Simulation summary

## CuInP2S6-type monolayer of CuGaP2S6 in its polar form, the polar form is taken with its dipole pointing up, in an applied vertical field D/ε0, positive upward, atoms held fixed
LDA results
remark: not checked against measurements
out-of-plane electronic polarizability per area over ε0 (slope of the potential step against the field): 5.12 Å